Computed values

[DFT-r2SCAN] VW₈Mo₄ [R3̄m, #166]: calculated E_gap = 0.00 eV
[DFT-HSE06] thallium manganese chloride [Pnma, #62]: calculated E_gap = 3.71 eV
[DFT-HSE06] Ag2SnSb [C2/m]: calculated E_gap = 0.00 eV
[DFT-HSE06] ZrSnSeS₃ [Pmn2₁, #31]: calculated E_gap = 0.78 eV
[DFT-HSE06] RaCuO₂ [Cmcm, #63]: calculated E_gap = 2.80 eV
[DFT-HSE06] Na₂LiUS₄ [P2/m, #10]: calculated E_gap = 2.29 eV
[DFT-HSE06] K2AgIrCl6 [R-3]: calculated E_gap = 2.58 eV
[DFT-HSE06] Rb2CrTe3O12 [R-3m]: calculated E_gap = 2.31 eV